Computed values

Formula & Symmetry & System & Functional & Density of states within about 0.4 eV of the Fermi energy [states/eV per atom] \\
\hline
tetragonal Sc₂AuAg₃ & P4mm & substitutional In impurity at the Ag site (InAg) (next to 5 Ag and 5 Sc), 1-in-12 replacement & r2SCAN-L & 0.355 \\
TaS2 & R-3m & - & HSE & 0.395 \\
hexagonal YIr₃B₂ & P6/mmm & - & WC & 0.360 \\
hexagonal ZrO & P-62m & Zn substituting for Zr (6-fold site), 1 in 18 & HSE & 0.197 \\